Crystal & Case & Functional & Remark & Result \\
\hline
surface reaction Si$_3$H$_8$* → SiH$_3$SiHSiH$_3$* + H* on the Si-terminated PtSi(011) surface (axes b < a < c) & - & harmonic transition-state theory on RPBE//rev-vdW-DF2 & - & log10 of the reverse rate coefficient in s⁻¹ per surface site at 300 °C, for unit coverages of the reacting species -0.9; log10 of the probability of reaction per surface impingement from the gas at 300 °C -8.3 \\
ZnBr$_2$* dissociation to ZnBr* + Br* at the (110) surface of molybdenum & - & harmonic transition-state theory on optB88-vdW//rev-vdW-DF2 & the same calculation in rev-vdW-DF2 missed its lab check on barriers; no saddle, as the path falls straight to the products; a reactant or product has no intact minimum & log10 of the reverse rate coefficient in s⁻¹ per surface site at 300 °C, for unit coverages of the reacting species 6.7 \\
reaction Al(CH3)2* → Al(CH3)* + CH3* on Al/Ni-terminated NiAl(110) precovered with 6.4 CH per nm² & A = 0.94 nm² & harmonic transition-state theory on r2SCAN+rVV10//rev-vdW-DF2 & the same calculation in rev-vdW-DF2 missed its lab check on clean surfaces' barriers; the layer rearranges into a lower form than its reference; the layer has a lower arrangement that the search missed & log10 of the reverse rate coefficient in s⁻¹ per surface site at 300 °C, for unit coverages of the reacting species 8.9 \\
splitting of chemisorbed WO$_2$F into adsorbed WOF and an oxygen adatom on Si-terminated WSi$_2$(112) with the tetragonal structure & - & harmonic transition-state theory on r2SCAN+rVV10//rev-vdW-DF2 & the same calculation in rev-vdW-DF2 missed its lab check on barriers; the surface itself rearranges; the saddle has no imaginary mode on a rigid slab; the barrier may be too low, as DFT didn't follow the whole path & log10 of the reverse rate coefficient in s⁻¹ per surface site at 300 °C, for unit coverages of the reacting species 1.6 \\
surface step BH$_3$* + Cl* → BH$_2$* + HCl* on an Rh(111) slab carrying 4.0 preadsorbed Cl atoms per nm² & A = 1.01 nm² & harmonic transition-state theory on rev-vdW-DF2 & this method missed its lab check on clean surfaces' barriers; an adsorbed state may be short-lived; only an estimate, as no saddle converged & log10 of the reverse rate coefficient in s⁻¹ per surface site at 300 °C, for unit coverages of the reacting species 11.8 \\
conversion of Ta(CH$_3$)$_2$(NH)Cl$_2$* + H* to Ta(CH$_3$)(NH)Cl$_2$* + CH$_4$* on the N termination of ε-TaN(10$\bar{1}$1) & - & harmonic transition-state theory on rev-vdW-DF2 & this method missed its lab check on barriers; a lower path, on which other bonds change too, may exist; a reactant or product has no intact minimum & log10 of the reverse rate coefficient in s⁻¹ per surface site at 300 °C, for unit coverages of the reacting species -8.7 \\
the reaction Rh(Me-amd)(CO)2* → Rh(CO)2* + Me-amd* on Si-terminated MnP-type RhSi(011) (axes b < a < c) & Me-amd: N,N'-dimethylacetamidinate & harmonic transition-state theory on optB88-vdW//rev-vdW-DF2 & the same calculation in rev-vdW-DF2 missed its lab check on barriers; a lower minimum than the products' lies just after the saddle; no saddle, as the path falls straight to the products & log10 of the reverse rate coefficient in s⁻¹ per surface site at 300 °C, for unit coverages of the reacting species 5.7 \\
CCCHCC* dissociation into CHCC* and C2* on the Al-terminated θ-CuAl$_2$(001) surface & - & harmonic transition-state theory on rev-vdW-DF2 & this method missed its lab check on barriers; the surface itself rearranges & log10 of the reverse rate coefficient in s⁻¹ per surface site at 300 °C, for unit coverages of the reacting species 6.6 \\
the reaction Ti(C2H4)Br3* → TiBr3* + C2H4* on Al-terminated Al3Ti(110) & - & harmonic transition-state theory on r2SCAN+rVV10//rev-vdW-DF2 & the same calculation in rev-vdW-DF2 missed its lab check on barriers; may include the slab's own magnetism; the program warned about an electronic state & log10 of the reverse rate coefficient in s⁻¹ per surface site at 300 °C, for unit coverages of the reacting species 11.2 \\
reaction Co(tmeda)Cl* → CoCl* + tmeda* on Co/Si-terminated CoSi(100) precovered with 15.4 Si per nm² & 1.56 nm² cell, tmeda: tetramethylethylenediamine & harmonic transition-state theory on optB88-vdW//rev-vdW-DF2 & the same calculation in rev-vdW-DF2 missed its lab check on clean surfaces' barriers; the surface itself rearranges; the layer rearranges into a higher form than its reference, and a lower one may exist; an adsorbed state may be short-lived; the saddle has no imaginary mode on a rigid slab; the layer is metastable; a lower path, on which other bonds change too, may exist; DFT didn't follow the whole path; the saddle is mainly another motion than the bond's breaking & log10 of the reverse rate coefficient in s⁻¹ per surface site at 300 °C, for unit coverages of the reacting species 5.2 \\
Al(CH$_3$)$_2$* + TaBr$_5$* → Al(CH$_3$)$_2$Br* + TaBr$_4$* on Al$_3$Ta(110) (Al termination) & - & harmonic transition-state theory on optB88-vdW//rev-vdW-DF2 & the same calculation in rev-vdW-DF2 missed its lab check on barriers & log10 of the reverse rate coefficient in s⁻¹ per surface site at 300 °C, for unit coverages of the reacting species 0.6 \\
reaction Ru(Me-amd)(CO)2* → Ru(Me-amd)(CO)* + CO* on Ru(10-11) & Me-amd: N,N'-dimethylacetamidinate & harmonic transition-state theory on optB88-vdW//rev-vdW-DF2 & the same calculation in rev-vdW-DF2 missed its lab check on barriers; close to its periodic image, so may depend on the cell's size & log10 of the reverse rate coefficient in s⁻¹ per surface site at 300 °C, for unit coverages of the reacting species 9.5 \\
cleavage of chlorine from surface-bound Si2Cl6, with SiCl2SiCl3 and Cl both staying adsorbed, on CoSi2(111) terminated by silicon & - & harmonic transition-state theory on RPBE//rev-vdW-DF2 & - & log10 of the reverse rate coefficient in s⁻¹ per surface site at 300 °C, for unit coverages of the reacting species -1.3; log10 of the probability of reaction per surface impingement from the gas at 300 °C -19.9 \\
surface reaction ScCp2Cl(ads) + Al(CH$_3$)$_3$(ads) → ScCp2(ads) + Al(CH$_3$)$_3$Cl(ads) on Al/Sc-terminated Al$_3$Sc(111) & - & harmonic transition-state theory on rev-vdW-DF2 & this method missed its lab check on barriers; an adsorbate has partly split; a lower path, on which other bonds change too, may exist; only an estimate, as no saddle converged & log10 of the reverse rate coefficient in s⁻¹ per surface site at 300 °C, for unit coverages of the reacting species 10.0 \\
step SiI$_3$N(C(CH$_3$)(NCH(CH$_3$)$_2$))(CH(CH$_3$)$_2$)(ad) → SiI$_2$N(C(CH$_3$)(NCH(CH$_3$)$_2$))(CH(CH$_3$)$_2$)(ad) + I(ad) at the Ni-terminated (100) face of δ-phase Ni$_2$Si (axis convention b < a < c) & - & harmonic transition-state theory on rev-vdW-DF2 & this method missed its lab check on barriers; further bonds break past the saddle & log10 of the reverse rate coefficient in s⁻¹ per surface site at 300 °C, for unit coverages of the reacting species -6.7; log10 of the probability of reaction per surface impingement from the gas at 300 °C 0.0 \\
AlH(CH3)2* + TiI4* ⟶ AlH(CH3)2I* + TiI3* step at the Al-terminated γ-TiAl (110) slab & - & harmonic transition-state theory on optB88-vdW//rev-vdW-DF2 & the same calculation in rev-vdW-DF2 missed its lab check on barriers; an adsorbate has partly split; close to its periodic image, so may depend on the cell's size; only an estimate, as no saddle converged & log10 of the reverse rate coefficient in s⁻¹ per surface site at 300 °C, for unit coverages of the reacting species 2.5 \\